{"compound": "α-aluminium oxide", "space_group": "R-3c", "system": "cobalt at an interstitial site, spin-1 center in the +1 charge state, symmetry close to S6", "method": "DD-PBE0 on HSE06 geometries", "net spin on all the Al atoms [electrons]": -0.03, "net spin on all the Co atoms [electrons]": 1.85, "net spin on all the O atoms [electrons]": 0.17}